DFT (PBEsol) run on BaCu3Si [R3m] finished: E_form = -0.10 eV atom⁻¹
SOGGA11 run on W2RuNi [Pmm2] finished: E_form = 0.05 eV atom⁻¹
r2SCAN meta-GGA run on Mg2NBr [R-3m] finished: E_form = -1.22 eV atom⁻¹
GAM run on La2PdNiSb2 [P-6m2] (remark: doubtful: it relaxed to a cell whose proportions differ from the given one's by over 8%) finished: E_form = -0.71 eV atom⁻¹
SCAN+rVV10 run on La2OTe2 [Ibam] finished: E_form = -2.54 eV atom⁻¹
PET-OMAD-S (machine-learned potential) run on ZnTlAlSeTe3 [P1] finished: E_form = -0.33 eV atom⁻¹
vdW-DF3-opt2 run on HfSnPtSe6 [R3] finished: E_form = -0.64 eV atom⁻¹
PBEsol+D3 run on In4P2AsSb [I-4] (remark: doubtful: it includes the strain energy of another functional's geometry) finished: E_form = -0.15 eV atom⁻¹
DFT-LDA run on SbAlB2P4 [Pm] finished: E_form = 0.07 eV atom⁻¹
HSE06 hybrid DFT run on Ba2MgH6 [P-3m1] finished: E_form = -0.52 eV atom⁻¹
DFT (PBEsol) run on Ga5N4Sb [I-4m2] finished: E_form = -0.30 eV atom⁻¹
r2SCAN+rVV10 run on TaZnAl2 [P4/mmm] finished: E_form = -0.20 eV atom⁻¹